Calculated properties

KEr(SO4)2 [#14] (at 300 K) was studied in r²SCAN, where its κph equals 1.0 W/(m·K), its phonon thermal conductivity of the isotopically pure crystal equals 1.0 W/(m·K), its polycrystalline lattice thermal conductivity (100 nm grain size) equals 0.94 W/(m·K), its lattice thermal diffusivity equals 0.49 mm²/s and its anharmonic linewidth/frequency (heat-capacity-weighted, %) equals 3.6.

Na2Pt(OH)6 [#147] (at 300 K) was studied in r2SCAN+rVV10, where its lattice thermal conductivity along the c axis equals 3.5 W/(m·K).

RbLu(SO4)2 [#13] (at 600 K) was studied in r²SCAN, where its b-direction phonon thermal conductivity kph equals 1.2 W/(m·K).